DFT results

- ordered Hf0.5Zr0.5O2 (010) surface in #7, thickness t = 15.2 Å: DFT-PBE calculated smallest direct gap 3.468 eV
- B20 cobalt monosilicide (001) surface in #198, thickness t = 11.0 Å: DFT-PBEsol mean distance to the nearest neighbour 2.289 Å, distance between the film's outermost nuclei 9.476 Å, shortest distance between two atoms 2.266 Å